First-principles data

Calculations on the (101) surface of Y2Ni3Si5 (Ibam) (no spin) with DFT-r2SCAN yield a work function Φ of 4.1 eV.
Calculations on the (100) surface of MnNi3Ga (Cmmm) with DFT-r2SCAN yield a work function Φ of 4.5 eV.
Calculations on the (100) surface of PtZnGe (Pnma) with DFT-r2SCAN yield a work function Φ of 4.4 eV.
Calculations on the (230) surface of NbOsB (Pbam) with DFT-r2SCAN yield a work function Φ of 4.2 eV.
With r2SCAN+rVV10, we obtain for the (110) surface of Pd5Te (C2/m) a work function Φ of 4.9 eV.
With DFT-r2SCAN, we obtain for the (10-16) surface of Nb3W2Mo4 (P-3m1) a work function Φ of 3.9 eV.
With r2SCAN+rVV10, we obtain for the (110) surface of CuAu-type LiBi a work function Φ of 3.9 eV.
Calculations on the (010) surface of Co3Pd8 (C2/m) with DFT-r2SCAN yield a work function Φ of 4.9 eV.
With r2SCAN+rVV10, we obtain for the (11-23) surface of Ta2Be3Zn (R-3m) a work function Φ of 4.3 eV.
Calculations on the (110) surface of GdMgSn (I4/mmm) with DFT-r2SCAN yield a work function Φ of 3.8 eV.
With r2SCAN+rVV10, we obtain for the (310) surface of CuZr2S4 (Fd-3m) a work function Φ of 4.7 eV.
With DFT-r2SCAN, we obtain for the (011) surface of Ni4Ge3Si (P21/m) (ISPIN = 1) a work function Φ of 4.7 eV.
Calculations on the (11-26) surface of Hf2ZrCo9 (R-3m) with DFT-r2SCAN yield a work function Φ of 4.3 eV.
With DFT-r2SCAN, we obtain for the (0001) surface of GdY2Ni9 (R-3m) a work function Φ of 3.1 eV.
With DFT-r2SCAN, we obtain for the (01-12) surface of Nb6Fe7 mu phase a work function Φ of 4.2 eV.
With DFT-r2SCAN, we obtain for the (001) surface of Zr2Ge (I4/mcm) a work function Φ of 4.2 eV.